the gas-phase reaction Al(CH3CH2CH2CH2)(CH3)2 → Al(C2H4)(CH3)2 + C2H5 | optB88-vdW//PBE0-D3(BJ) (remark: not checked against measurements) | reaction enthalpy Δ<sub>r</sub>H at T = 298 K 288.7 kJ mol⁻¹
gas-phase ligand exchange between VOCl<sub>3</sub> and Zn(C<sub>2</sub>H<sub>5</sub>)<sub>2</sub> to form VO(C<sub>2</sub>H<sub>5</sub>)Cl<sub>2</sub> and Zn(C<sub>2</sub>H<sub>5</sub>)Cl | PW6B95-D3(BJ)//ωB97X-D3(BJ) (remark: not checked against measurements) | enthalpy change of the reaction at 298 K -60.8 kJ mol⁻¹
gas-phase reaction Ge(NEt2)2 → GeH(NEt2) + EtN=CHMe | r2SCAN-D4//PBE0-D3(BJ) (remark: not checked against measurements) | reaction enthalpy ΔH<sub>r</sub> at T = 298 K 114.7 kJ mol⁻¹
gas-phase reaction GaH2(SiH3) → GaH + SiH4 | ωB97M-V//PBE0-D3(BJ) (remark: not checked against measurements) | reaction enthalpy ΔH<sub>r</sub> at T = 298 K 65.4 kJ mol⁻¹ | ΔG<sub>r</sub> at 298 K and 1 bar 37 kJ mol⁻¹ | ΔG<sub>r</sub> at 500 K and 1 bar 17 kJ mol⁻¹ | ΔG<sub>r</sub> at 700 K and 1 bar -2 kJ mol⁻¹
gas-phase reaction WOI4 → WI4 + O | RPBE//PBE0-D3(BJ) (remark: not checked against measurements) | reaction enthalpy Δ<sub>r</sub>H at T = 298 K 569.7 kJ mol⁻¹
gas-phase reaction InMe2Cl + HF → InMeFCl + CH4 | r2SCAN-D4//PBE0-D3(BJ) (remark: not checked against measurements) | reaction enthalpy ΔH<sub>r</sub> at T = 298 K -90.6 kJ mol⁻¹
gas-phase reaction CH3CH(CH3)NCHCHNH → CH3CHCH2 + NHCHCHNH | optB88-vdW//PBE0-D3(BJ) (remark: not checked against measurements) | reaction enthalpy Δ<sub>r</sub>H at T = 298 K 92.0 kJ mol⁻¹
gas-phase ligand exchange between MoF<sub>6</sub> and Al(CH<sub>3</sub>)<sub>3</sub> to form Mo(CH<sub>3</sub>)F<sub>5</sub> and Al(CH<sub>3</sub>)<sub>2</sub>F | r2SCAN-D4//ωB97X-D3(BJ) (remark: not checked against measurements) | enthalpy change of the reaction at 298 K -58.7 kJ mol⁻¹